Calculated properties

According to r²SCAN+rVV10, CsRb2BP2 (C2/c) has a V$_{zz}$ at the Cs nucleus of 6.06 ×10²¹ V/m², a (V$_{xx}$ − V$_{yy}$)/V$_{zz}$ at the Cs site of 0.70, a modulus of the cesium nuclear quadrupole coupling e²Qq/h of 0.503 MHz, a highest ν$_{NQR}$(Cs) of 0.102 MHz, a V$_{zz}$ at the Rb nucleus of 3.23 ×10²¹ V/m² and a (V$_{xx}$ − V$_{yy}$)/V$_{zz}$ at the Rb site of 0.22.

According to r²SCAN shifted to the HSE06 gap, CaCuP$_{2}$O$_{7}$ (P-1) has a photon energy hν at the 1 per micron onset of direct absorption of 4.21 eV, a computed absorption onset energy minus bandgap of 0.02 eV, a photon energy hν at the 10 per micron onset of direct absorption of 4.69 eV, a linear absorption coefficient (direct transitions, 589 nm) of 0.00 per μm and a η$_{max}$ of an ideal 0.5 μm thick solar cell (direct transitions only) of 0.0 %.

According to r2SCAN, Ag2InAl2 (P4/mbm) has an imaginary part of the dielectric constant due to interband transitions at 3 eV of 8.4 and an imaginary part of the dielectric constant due to interband transitions at 5 eV of 2.2.

At the r2SCAN level, FePd$_{12}$Sn$_{3}$ (P4/mmm) shows a plasma energy of 2.75 eV, a root-mean-square Fermi velocity of 3.18 ×10⁵ m/s, a ρ·λ of 25.1 ×10⁻¹⁶ Ω m², a smallest principal plasma frequency of 2.48 eV, a maximum Drude plasma frequency of 2.88 eV and a resistivity–mean free path product along the best axis of 23.4 ×10⁻¹⁶ Ω m².

According to r2SCAN, KCuTe (P-6m2) has a r2SCAN-calculated gap in the absence of spin-orbit effects of 1.01 eV.

At the r2SCAN level, PuIr$_{6}$Si$_{4}$ (P-6m2) shows an atomic volume of 14.8 Å3/atom.

According to r²SCAN+rVV10, C$_{9}$H$_{7}$N$_{3}$O (C2/c) has a conduction-band density-of-states effective mass of 5.3 m₀, a N$_{c}$ at 300 K of 3.1e+20 per cm³, a ΔE to next CB of 0.00 eV, a hole effective mass m$_{p}$* of 26 m₀, a density of states effective mass of holes of 15 m₀ and an effective DOS N$_{v}$ (T = 300 K) of 1.5e+21 per cm³.

According to r²SCAN+rVV10, RhSbTe$_{4}$ (P2/m) has a spectral width of the indefinite-permittivity range of 0.00 eV and an average interband ε₂ between 800 and 2500 nm of 32.

At the r2SCAN level, Ta2NbPt (P42/mmc) shows a rigidity modulus of 102 GPa, an E of 267 GPa, a Poisson's ratio ν of 0.31, a calculated density of 15.7 g cm⁻³, a bulk modulus −V(∂P/∂V) of 232 GPa and a universal anisotropic index of 0.70.

According to HSE06, Ca$_{4}$SbBr$_{5}$ (C2/m) has a computed minimum vertical gap between the valence and conduction bands of 2.06 eV, a computed electronic band gap E$_{g}$ with SOC included of 1.97 eV and a computed direct band gap with SOC of 2.02 eV.

According to r2SCAN, BaY$_{3}$F$_{11}$ (P-1) has a conduction-band effective mass along the [111] axis of 4.9 m₀, an electron effective mass at 7° from [01−1] of 8.0 m₀ and an effective mass of electrons at an angle of 21° to the normal of the (100) plane of 12 m₀.

At the r2SCAN level, Zr$_{2}$NiPdCu$_{2}$Al$_{2}$ (P-4m2) shows a formation energy of -0.57 eV/atom.

According to r2SCAN, Ba2InAl4Ge3 (P-4m2) has a color coordinate L* of 80, an a* value of 0.00, a yellowness (b*) of 0.00 and a C* of 1.

According to r²SCAN+rVV10, Cs$_{4}$Pr$_{3}$DyS$_{8}$ (R-3m) has an electron effective mass of 0.56 m₀.

According to r2SCAN, Ba3Pt2Zn2 (Immm) has a Fermi-level DOS projected onto Ba 5d orbitals (per eV per Ba atom) of 0.75, a Fermi-level DOS projected onto Pt 5d orbitals (per eV per Pt atom) of 0.14 and a Fermi-level DOS projected onto Zn 3d orbitals (per eV per Zn atom) of 0.006.

At the r2SCAN level, AuP$_{2}$O$_{6}$ (C2/c) shows a V$_{zz}$ at the P nucleus of -6.93 ×10²¹ V/m² and a (V$_{xx}$ − V$_{yy}$)/V$_{zz}$ at the P site of 0.67.